Calculated properties

| Crystal | Theory | Remark | Ru SIA migration energy along [101̄2̄] [eV] |
|---|---|---|---|
| GB self-diffusion in hcp Ru (along the (101̄1)[12̄10] symmetric tilt GB) | RPBE | the same calculation in r2SCAN missed its lab check; may depend on the cell's width | 0.97 |